H₂S on OH/H-terminated Si(100)-(2×1), one of each per dimer, with the OH groups all on one side of the dimer row, molecularly adsorbed at 0.85 per nm² by HSE06-D3//r2SCAN+rVV10 (remark: not checked against measurements) → adsorption energy (negative if bound) -0.47 eV
atomic Cl adsorbed on α-cristobalite SiO2(101) with 4.9 single silanols per nm², coverage 0.61 per nm² by HSE06-D3//r2SCAN+rVV10 (remark: the same calculation in r2SCAN+rVV10 missed its lab check) → adsorption energy (negative if bound) -0.39 eV, E_ads (vs. ½ Cl₂) 0.93 eV
HNEtMe adsorbed on fluorinated α-Al2O3(0001), with 15.3 bridging F per nm², coverage 0.73 per nm², intact by RPBE-D3//r2SCAN+rVV10 (remark: not checked against measurements) → adsorption energy (negative if bound) -0.35 eV
SiMe3(NMe2) adsorbed on aminated monoclinic HfO2(001), with 3.8 bridging NH2 and 3.8 bridging OH per nm², molecularly adsorbed at 0.95 per nm² by RPA@PBEsol//r2SCAN+rVV10 (remark: not checked against measurements; the surface is metastable, as it has a lower form) → adsorption energy (negative if bound) -0.49 eV